At the DFT (r2SCAN) level, neutral antisite In on the Sc sublattice (10-fold site) in tetragonal Sc₄In₂O (space group I4/mmm) (35-atom supercell, elemental reference states) shows a defect formation energy of 1.09 eV.
At the DFT (PBEsol) level, a neutral missing As atom in hexagonal Ti₂NAs (space group P6₃/mmc) (32-atom supercell, elemental reference states) shows a defect formation energy of 2.52 eV.
According to DFT (r2SCAN), neutral antisite Zr on the Mo sublattice in tetragonal Zr₄MoIn₃ (space group P4/mmm) (32-atom supercell, elemental reference states) has a defect formation energy of 0.69 eV.
According to DFT-LDA, a neutral H interstitial defect in triclinic Ga₃AlAs₂Sb₂ (space group P1) (32-atom supercell, elemental reference states) (remark: doubtful: it includes the strain energy of another functional's geometry) has a defect formation energy of 0.87 eV.